compound  space group  case  theory  remark  result
tetragonal ordered In0.5Ga0.5Te  P4/mmm, no. 123  neutral Va(In), 32-site supercell, all Δμ = 0 relative to the elemental phases  PBE  -  defect formation energy 0.57 eV
Cd2SSe  P3m1  neutral S vacancy, 36-atom cell, from the pure elements  PBEsol  -  defect formation energy 2.78 eV
cubic Ag2LaMg  Fm-3m, no. 225  -  LDA  -  electronic DOS in a window of about ±0.4 eV centered on the Fermi energy 0.700 states/eV per atom
NiTeSe  P3m1  (11-20) surface, 5.5 Å film  LDA  doubtful: it includes the strain energy of another functional's geometry  surface energy 0.95 J m-2
TeSe  C2  (100) surface, 22.3 Å film  MS2  doubtful: it includes the strain energy of another functional's geometry  surface energy 0.44 J m-2
tetragonal Ga2S2Te  I41md, no. 109  neutral Ga(Te), 30-site supercell  PBEsol  -  average outward displacement of the defect's nearest neighbors -0.046 Å; maximum host-atom displacement 0.081 Å
orthorhombic TiW2  Fmmm, no. 69  (100) slab, slab thickness = 7.9 Å  PBE  -  electron work function 3.99 eV
B2 AgSc  -  (110) slab, slab thickness = 7.3 Å  PBEsol  doubtful: it includes the strain energy of another functional's geometry  surface energy 1.32 J m-2
monoclinic ordered W0.8Mo0.2  C2/m, no. 12  (110) slab, slab thickness = 8.5 Å  optB88-vdW  doubtful: it includes the strain energy of another functional's geometry  surface energy 3.67 J m-2
rhombohedral ordered Sn0.3Si0.2Ge0.5  R3m, no. 160  -  LAK  -  formation energy 0.10 eV per atom
triclinic CHfNTa  P1, no. 1  Bi(Hf) (site 2 of 3), 1 of 6 replaced  PBE  doubtful: it includes the strain energy of another functional's geometry  energy of substitution 7.82 eV
GaInSeTe  -  atomically thin sheet  PBE  -  calculated widest gap in the density of states around EF 0.581 eV; calculated energy gap between occupied and unoccupied states 0.581 eV
Ba2ZrPbO6  P4/mmm  -  PBEsol  -  atomic volume 15.1 Å3/atom
Cd2SeSO8  Pm  -  PBE  doubtful  directional harmonic mean hole mass ⟨1/mh*⟩⁻¹ 2.181 mₑ
orthorhombic ordered Ga0.25Al0.75N  Pmc21, no. 26  In(Al) (site 1 of 3), 1 of 12 replaced  SevenNet-0 (machine-learned potential)  -  energy of substitution 3.69 eV
orthorhombic Na2Se2Zn  Ibam, no. 72  N(Se), 12.5% N doping  PBE  -  a 6.535 Å; b 11.58 Å; lattice parameter c 6.185 Å; mean dopant–neighbour distance over the 2 closest atoms 1.989 Å; volumetric strain based on volume per atom -4.352 %